First-principles data

formula & system & method & remark & log10 of the rate constant of molecular desorption in s⁻¹ (150 °C) \\
\hline
OH-terminated amorphous SiO$_{2}$ (4.1 OH nm⁻²) & tetrakis(dimethylamido)hafnium adsorbed on a full inhibitor layer of trimethoxy(propyl)silane (bound by Si(nPr)(OMe)3 + H* → SiC5H13O2* + CH4O; 2.8 per nm²), 1.45 nm² of surface per supercell & transition-state theory on r²SCAN+rVV10 & not checked against measurements; one patch of a glass that a learned potential made; the slab has a lower form; with estimated vibrations & 12.3 \\